Computed values

GGA-PBEsol run on FeRh4ZnSn2 [P4/mmm, No. 123] finished: mean density of states in a window of roughly ±0.4 eV centred on E_F = 0.669 states/eV per atom, spin polarisation of the electronic states near the Fermi level = -56.17 %, maximum atom-resolved spin moment = 3.155 Bohr magnetons
HSE06 hybrid DFT run on Ba2TiNbO6 [Fm-3m], neutral Nb vacancy, 40-atom cell, from the pure elements (remark: doubtful: it includes the strain energy of another functional's geometry) finished: E_f = 6.0 eV
r2SCAN+rVV10 run on V2MnBr6 [C2/m], sheet, 1 layer (remark: not the ground state) finished: ⟨d_NN⟩ = 2.643 Å, out-of-plane distance between the outermost atoms = 3.018 Å, lattice constant a = 3.808 Å, b lattice parameter = 19.77 Å
MACE-MPA-0 (machine-learned potential) run on CaGaAlS4 [C2/c], Co substituting for Ga, 1 in 6 finished: energy of substitution = 1.8 eV
GGA-PBEsol run on TiNb2Sb [P42/mmc, No. 131], neutral missing niobium atom, relative to the pure elements, supercell of 32 atoms finished: E_f = 1.9 eV
r2SCAN meta-GGA run on RuPtNi2Al4 [P4mm, No. 99], (110) slab, 4.2 Å thick film (remark: doubtful) finished: mean density of states in a window of roughly ±0.2 eV centred on E_F = 0.502 states/eV per atom
HSE06 hybrid DFT run on Sc5Ga3 [C2/m, No. 12], hafnium-on-scandium substitution (site 3 of 4), on 1 of 20 sublattice sites finished: mean density of states in a window of roughly ±0.4 eV centred on E_F = 0.547 states/eV per atom
r2SCAN meta-GGA run on Zr3NbC2N2 [R-3m, No. 166], tungsten-on-niobium substitution, on 1 of 4 sublattice sites finished: energy of substitution = 1.5 eV